CrIr₆Mo [P6̄m2] / DFT-r2SCAN / partial DOS of Mo 4d states at E_F per eV and Mo atom: 0.55 / partial DOS of Cr 3d states at E_F per eV and Cr atom: 0.94 / partial DOS of Ir 5d states at E_F per eV and Ir atom: 0.52